Computed values

| Crystal | System | Theory | Remark | Number of conduction electrons per impurity atom |
|---|---|---|---|---|
| I-substituted ZnO (P63mc, O-site dopant fraction 6.25%, dopant concentration 2.6×10²¹ cm⁻³) | neutral dopants in a periodic supercell, undoped r2SCAN lattice parameters, without SOC | TASK on r2SCAN geometries | not checked against measurements; the structure may be peculiar to so small a cell | 1 |